Computed values

| compound | symmetry | system | theory | VBM depth below vacuum [eV] |
|---|---|---|---|---|
| monoclinic HfO2 | P21/c | (010) surface, 10.3 Å film | TPSS | 3.53 |
| rhombohedral magnesium zinc selenide (MgZnSe2) | #160 | (11-20) slab, t_film = 6.1 Å | PBEsol+D3 | 5.72 |